When P21 Te2O5(001) on P-3m1 La2O3(0001) is calculated with r2SCAN+rVV10 with HSE06 band edges, the ΔEv (Te2O5 relative to La2O3) is -1.13 eV and the ΔEc (Te2O5 relative to La2O3) is -3.07 eV.